Simulation summary

Formula, Symmetry, Case, Method, Remark, Result
added Ir atom in a-CaMgSi2O6, -, Fermi level at mid-gap, PBEsol on r2SCAN geometries, not checked against measurements; a learned potential made the glass, ground-state charge state 1 e
bimolecular gas-phase exchange InCl3 + In(CH3)3 → In(CH3)Cl2 + In(CH3)2Cl, -, -, ωB97X-D3(BJ), -, ΔS of reaction at 1 bar and 298 K 6.1 J/(mol K); ZPE contribution to the enthalpy of reaction 3.7 kJ mol⁻¹
the aqueous reaction Br2 + Al(OH)2(NH2)(H2O) → NH2Br + AlBr(OH)2(H2O), -, "undissociated molecules at 1 mol/L in pure water, no explicit solvent", LC-ωPBE-D3(BJ)/SMD//B3LYP-D4, checked against only a few measurements, ΔG of reaction (25 °C) 35.7 kJ mol⁻¹
the reaction Si3H8* → SiH3SiHSiH3* + H* on Ru/Si-terminated CsCl-type RuSi(110) precovered with 7.2 Cl per nm², -, 0.97 nm² cell, harmonic transition-state theory on r2SCAN+rVV10//rev-vdW-DF2, "the same calculation in rev-vdW-DF2 missed its lab check on clean surfaces' barriers; the surface itself rearranges; the layer rearranges into a higher form than its reference, and a lower one may exist; it may split as it lands; the barrier may be too high, as the path starts above the reactants' lowest state", log10(kf/s⁻¹) at 200 °C 1.6; log10(kf/s⁻¹) at 300 °C 3.7; log10(kf/s⁻¹) at 400 °C 5.1
β-Si3N4(0001) with 6.0 NH2 and 6.0 NH per nm², -, "reaction N-SiBr3* + NH3 → N-SiBr2(NH2)* + HBr (co-reactant's ligand exchange; following N-H* + SiBr4 → N-SiBr3* + HBr; the grafted Si is bonded to one NH of the surface), 1.50 nm² cell", transition-state theory on rev-vdW-DF2//r2SCAN+rVV10, r2SCAN+rVV10 missed its lab check on barriers; the products lie above the transition state, log10 of the gas-surface reaction rate per available site (s⁻¹) at a reactant partial pressure of 1 Torr and 100 °C -1.1; log10 of the gas-surface reaction rate per available site (s⁻¹) at a reactant partial pressure of 1 Torr and 200 °C -0.4; log10 of the gas-surface reaction rate per available site (s⁻¹) at a reactant partial pressure of 1 Torr and 300 °C 0.1; log10 of the gas-surface reaction rate per available site (s⁻¹) at a reactant partial pressure of 1 Torr and 400 °C 0.5; log10 of the rate constant (s⁻¹) for reaction from the adsorbed state at 100 °C 7.0; log10 of the rate constant (s⁻¹) for reaction from the adsorbed state at 200 °C 8.5
gas-phase reaction MoH2Cp2 + Si(NH2)4 → MoH(NHSi(NH2)3)Cp2 + H2, -, second reactant: a molecular model of an amino group; surface modeled: silicon nitride, transition-state theory with Eckart tunneling on PBE0-D3(BJ)//ωB97X-D3(BJ), not checked against measurements, log10 of the bimolecular rate constant in cm³/(molecule·s) at 100 °C (high-pressure limit) -53.5; log10 of the bimolecular rate constant in cm³/(molecule·s) at 200 °C (high-pressure limit) -45.4; log10 of the bimolecular rate constant in cm³/(molecule·s) at 300 °C (high-pressure limit) -40.1; log10 of the bimolecular rate constant in cm³/(molecule·s) at 400 °C (high-pressure limit) -36.3
"aminated monoclinic HfO2(001), with 3.8 bridging NH2 and 3.8 bridging OH per nm²", -, "those unreacted O-H bonds that were held in place (1 per cell) around the step N-H* + HfCl4 → N-HfCl3* + HCl, 1.1 nm² cell", finite-field PBEsol, not checked against measurements; each bond is taken as a local mode, "summed IR stretch intensity (before the step, E ⊥ surface) 1 km/mol"
SnF4 (bulk), I4/mmm, etch reaction SnF4(s) + 2 HBr(g) → SnF2Br2(g) + 2 HF(g), rev-vdW-DF2//r2SCAN+rVV10, only r2SCAN+rVV10 has a lab check's verdict, overall reaction energy per atom removed 0.30 eV
Ta replacing Sc at the Σ = 3 (112)[1-10] symmetrical tilt grain boundary in Cu3Au-type Al3Sc, -, 0.61 solute atoms per nm², PBEsol + Landauer transport, the same calculation in r2SCAN missed its lab check on pure metals' clean boundaries; may not be converged, "change in specific resistance relative to the clean grain boundary 0.030 fΩ m²; areal resistance 1.77 fΩ m²; mean electron reflectivity 50.0 %; area-normalised Landauer conductance, G/A 0.2823 ×10¹⁵ S/m²"
zinc-blende Si0.5Ge0.5, F-43m, "defect pair of Si-site B and a Si vacancy, an ordered alloy, charge 0, Cs symmetry, atom: the defect's B, with 4 Ge as neighbours", r²SCAN, the cell may be too small; may depend on the cell's size and k-points, highest local vibrational mode (LVM) frequency with only this atom allowed to move 549 1/cm; Einstein wavenumber along the intermediate principal axis (all other atoms fixed) 536 1/cm; Einstein wavenumber along the softest principal axis (all other atoms fixed) 468 1/cm
diffusion of the Si self-interstitial along the coincidence interface of tetragonal WSi2(110) with N-terminated TiN(111), -, "matched at 4:9 surface cells, rotated by 0.2°, TiN strained by 1.2% and 0.4%", RPBE, the same calculation in r2SCAN missed its lab check; an idealized interface, "migration barrier in the easiest direction minus the bulk's, plus the segregation energy -4.83 eV"
NiSi, Pnma, "As-C pair (As on Si's site and C off-centre on a vacant Ni site), MnP type structure, 96-site supercell, 3.09 Å apart, on lattice sites 2.39 Å apart, sharing no host neighbours, C beside 4 Si and 1 Ni", r²SCAN, -, minimum C-Si distance 1.89 angstrom; distance of the carbon atom from its nominal lattice position 0.91 angstrom